fcc Pr [Fm-3m], (100) surface by r²SCAN+rVV10 => work function 2.76 eV [measured: Pr (hexagonal, P63/mmc): work function = 2.7 eV (photoelectric)]
Sb3Se4 [C2/m, No. 12], (001) face by r²SCAN+rVV10 => work function 4.67 eV